| Formula | Space group | Method | Result |
|---|---|---|---|
| Sr4PdCu3 | Pmm2 | DFT-r2SCAN | interband part of Im ε(ω) at a photon energy of 0.5 eV 37; interband part of Im ε(ω) at a photon energy of 0.75 eV 24; interband part of Im ε(ω) at a photon energy of 1 eV 19; interband part of Im ε(ω) at a photon energy of 1.25 eV 17; interband part of Im ε(ω) at a photon energy of 1.5 eV 15; interband part of Im ε(ω) at a photon energy of 2 eV 11 |
| Hf2ZrZnN | Cmcm | DFT-r2SCAN | interband part of Im ε(ω) at a photon energy of 0.5 eV 32; interband part of Im ε(ω) at a photon energy of 0.75 eV 19; interband part of Im ε(ω) at a photon energy of 1 eV 26; interband part of Im ε(ω) at a photon energy of 1.25 eV 19; interband part of Im ε(ω) at a photon energy of 1.5 eV 16; interband part of Im ε(ω) at a photon energy of 2 eV 19 |
| Sc4PdGaAl2 | R-3m | DFT-r2SCAN | interband part of Im ε(ω) at a photon energy of 3 eV 14; interband part of Im ε(ω) at a photon energy of 5 eV 9.2 |
| ScNiPtZn | I-4m2 | DFT-r2SCAN | interband part of Im ε(ω) at a photon energy of 0.5 eV 14; interband part of Im ε(ω) at a photon energy of 0.75 eV 26; interband part of Im ε(ω) at a photon energy of 1 eV 43; interband part of Im ε(ω) at a photon energy of 1.25 eV 35; interband part of Im ε(ω) at a photon energy of 1.5 eV 26; interband part of Im ε(ω) at a photon energy of 2 eV 21 |